Calculated properties

| compound | symmetry | case | functional | remark | result |
|---|---|---|---|---|---|
| ScPtGa | P31m | Hg substituting for Ga, 1 in 9 | r²SCAN+D3(BJ)-ATM+SOC | - | density of states within about 0.4 eV of the Fermi level 0.534 states/eV per atom |
| Ba5Sb3 | P63/mcm | neutral Sb interstitial, 32-atom cell | DFT (r2SCAN) | - | density of states within about 0.4 eV of the Fermi level 0.244 states/eV per atom |
| Cd4HgSeTe4 | Imm2 | (100) surface, 4.5 Å film | DFT (PBEsol) | - | ionization energy 5.37 eV |
| SrSnSeTe | Pmm2, No. 25 | neutral antisite tin on the tellurium sublattice, 32-site supercell, all Δμ = 0 relative to the elemental phases | DFT (LDA) | doubtful: it includes the strain energy of another functional's geometry | defect formation energy 2.71 eV |
| ordered MgS0.25Te0.75 | Pmm2, No. 25 | neutral sulfur vacancy, 32-site supercell, all Δμ = 0 relative to the elemental phases | vdW-DF | doubtful: it includes the strain energy of another functional's geometry | defect formation energy 4.56 eV |
| Cd5HgS2Se4 | P3, No. 143 | antimony dopant on a sulfur site (next to 3 Cd and 1 Hg), 16.7% Sb substitution | PBEsol+D3 | doubtful: the moment doesn't fit the electron count, so bands are partly filled on this k-mesh | net spin moment of the cell 0.520 μB; largest spin moment on one atom 0.198 μB |
| ordered InP0.5Sb0.5 (010) | P21/m, No. 11 | 11.0 Å thick layer | DFT (LDA) | - | density of states within about 0.2 eV of the Fermi level 0.428 states/eV per atom |
| BSF | P21/m, No. 11 | neutral fluorine vacancy, 24-atom supercell | DFT (LDA) | - | net spin moment of the cell 0.999 μB; largest spin moment on one atom 0.362 μB |